{"formula": "Ge substituting for Rh at the Σ5 (310)[001] symmetric tilt grain boundary in CsCl-type RhAl", "case": "one solute atom per 0.84 nm²", "xc": "r2SCAN", "remark": "not checked against measurements", "Rice-Wang change in cleavage work per impurity atom (negative when embrittling), impurity at its minimum-energy site on either cleaved surface [eV]": -2.37, "change in work of separation per unit area (solute at its most stable site on either fracture surface) [J/m2]": -0.45, "ΔE_seg,surf vs substitutional site in bulk RhAl, most stable site on either fracture surface, negative if bound [eV]": -4.61}